- amorphous SiO2 with 4.1 OH per nm², reaction [C4H9O3P]H* + Hf(NMe2)4 → [C4H9O3P]Hf(NMe2)3* + HNMe2 (Hf(NMe2)4 = tetrakis(dimethylamido)hafnium) at a full inhibitor layer of butylphosphonic acid (bound by BuPO3H2 + OH* → PC4H10O3* + H2O; 3.4 per nm²), 1.45 nm² cell, gas at 10 Pa: transition-state theory on ωB97M-V//r2SCAN+rVV10 (remark: not checked against measurements; a chelated product may be lower; one patch of a glass that a learned potential made; the slab has a lower form; with estimated vibrations) Arrhenius-form activation energy for release of the gaseous product from the surface at 250 °C 0.72 eV, log10[k_des(product) (s⁻¹)] at 250 °C 9.9